First-principles data

formula	system	method	remark	result
Pca2₁ HfO2 with 50% Zr on the cation sites	stress-free, one quasi-random Hf16Zr16O64 cell, uniform polarization reversal with oxygen crossing the cation planes, through Pbcm	DFT (PBEsol)	not checked against measurements	barrier height for polarization switching 152.3 meV per formula unit; ΔE between final and initial polarization states, E_final − E_initial, with dopants kept on their original sites 0.0 meV per formula unit; P_s = ΔP/2 along the c axis 66.9 μC/cm2
polar orthorhombic (Pca21) Hf0.5Zr0.5O2 with Y on 3.12% of the cation sites, Sc on 3.12% of the cation sites and compensating vacancies on 1.56% of the O sites	stress-free, one quasi-random Hf15Zr15YScO63 cell, uniform polarization reversal through the tetragonal structure	HSE06 on r2SCAN+rVV10 geometries	not checked against measurements	barrier height for polarization switching 45.8 meV per formula unit
Pca2₁ Hf0.5Zr0.5O2 with 9.38% Ti on the cation sites	stress-free, one quasi-random Zr15Hf14Ti3O64 cell, uniform polarization reversal with oxygen crossing the cation planes, through Pbcm	DFT-LDA	not checked against measurements	barrier height for polarization switching 127.0 meV per formula unit; ΔE between final and initial polarization states, E_final − E_initial, with dopants kept on their original sites 0.8 meV per formula unit; P_s = ΔP/2 along the c axis 68.1 μC/cm2
wurtzite-type AlN with zinc substituted on 25% and titanium on 25% of the cation sites	stress-free, one quasi-random Al24Zn12Ti12N48 cell, uniform polarization reversal through the layered hexagonal structure	DFT (PBEsol)	not checked against measurements	barrier height for polarization switching 89.3 meV per formula unit; ΔE between final and initial polarization states, E_final − E_initial, with dopants kept on their original sites 6.0 meV per formula unit; P_s = ΔP/2 along the c axis 124.3 μC/cm2
lutetium-doped wurtzite GaN (8.33% of cation sites)	(0001) film at +2% biaxial strain, one quasi-random Ga44Lu4N48 cell, uniform polarization reversal through the layered hexagonal structure	HSE06 on r2SCAN+rVV10 geometries	not checked against measurements	barrier height for polarization switching 427.8 meV per formula unit
scandium-doped wurtzite AlN (33.3% of cation sites)	(0001) film at 0% biaxial strain, one quasi-random Al32Sc16N48 cell, uniform polarization reversal through the layered hexagonal structure	DFT-LDA	not checked against measurements	barrier height for polarization switching 176.7 meV per formula unit; ΔE between final and initial polarization states, E_final − E_initial, with dopants kept on their original sites 1.3 meV per formula unit
wurtzite AlN with Lu on 8.33% of the cation sites	(0001) film at +3% biaxial strain, one quasi-random Al44Lu4N48 cell, lowest unconstrained path found for polarization reversal in 48 formula units	HSE06 on r2SCAN+rVV10 geometries	not checked against measurements	barrier height for polarization switching 63.4 meV per formula unit
wurtzite ZnO with In on 4.17% of the cation sites and compensating vacancies on 2.08% of the cation sites	stress-free, one quasi-random Zn45In2O48 cell, uniform polarization reversal through the layered hexagonal structure	HSE06 on r2SCAN+rVV10 geometries	not checked against measurements	barrier height for polarization switching 105.6 meV per formula unit
polar orthorhombic (Pca21) HfO2 with Se on 6.25% of the anion sites	stress-free, Hf32O60Se4 cell, lowest unconstrained path found for polarization reversal in 32 formula units	DFT (PBEsol)	not checked against measurements; the path passes a structure below both polar states	barrier height for polarization switching 5.4 meV per formula unit
polar orthorhombic HfO2 with both Si substitution (6.25% of cation sites) and uncompensated O-site vacancies (1.56% of O sites)	stress-free, one quasi-random Hf30Si2O63 cell, uniform polarization reversal through the tetragonal structure	DFT-LDA	not checked against measurements; the tetragonal structure is distorted	barrier height for polarization switching 60.3 meV per formula unit; ΔE between final and initial polarization states, E_final − E_initial, with dopants kept on their original sites 30.5 meV per formula unit; P_s = ΔP/2 along the c axis 48.9 μC/cm2
Pca2₁ HfO2 with 6.25% Ti on the cation sites	(001) film at -3% biaxial strain, one quasi-random Hf30Ti2O64 cell, uniform polarization reversal through the tetragonal structure	r2SCAN+rVV10	not checked against measurements; the tetragonal structure is no minimum here, so the path may pass by others	barrier height for polarization switching 99.2 meV per formula unit; ΔE between final and initial polarization states, E_final − E_initial, with dopants kept on their original sites 2.1 meV per formula unit; P_s = ΔP/2 along the c axis 65.2 μC/cm2
gadolinium-doped wurtzite Al0.83Sc0.17N (2.08% of cation sites)	stress-free, one quasi-random Al39Sc8GdN48 cell, uniform polarization reversal through the layered hexagonal structure	r2SCAN+rVV10	not checked against measurements	barrier height for polarization switching 157.1 meV per formula unit; ΔE between final and initial polarization states, E_final − E_initial, with dopants kept on their original sites 1.7 meV per formula unit
polar orthorhombic (Pca21) Hf0.5Zr0.5O2 with Gd on 6.25% of the cation sites and compensating vacancies on 1.56% of the O sites	stress-free, one quasi-random Hf15Zr15Gd2O63 cell, lowest unconstrained path found for polarization reversal in 32 formula units	DFT-LDA	not checked against measurements	barrier height for polarization switching 36.2 meV per formula unit
polar o-ZrO2 co-doped on the cation sublattice with In (12.5%) and Ta (12.5%)	stress-free, one quasi-random Zr24In4Ta4O64 cell, uniform polarization reversal through the tetragonal structure	HSE06 on r2SCAN+rVV10 geometries	not checked against measurements	barrier height for polarization switching 47.6 meV per formula unit
lutetium-doped wurtzite GaN (50% of cation sites)	stress-free, one quasi-random Ga24Lu24N48 cell, lowest unconstrained path found for polarization reversal in 48 formula units	r2SCAN meta-GGA	not checked against measurements	barrier height for polarization switching 55.0 meV per formula unit
HfO2:Al (Pca2₁, 6.25% cation-site substitution, 1.56% of O sites vacant for charge balance)	stress-free, one quasi-random Hf30Al2O63 cell, uniform polarization reversal with oxygen crossing the cation planes, through Pbcm	DFT-LDA	not checked against measurements	barrier height for polarization switching 147.7 meV per formula unit; ΔE between final and initial polarization states, E_final − E_initial, with dopants kept on their original sites 12.6 meV per formula unit; P_s = ΔP/2 along the c axis 70.7 μC/cm2